Calculated properties

DFT-PBEsol gives Al₂Li₂P₂IBr (#156) ((2+2) SL) a heat of formation of -0.19 eV/atom.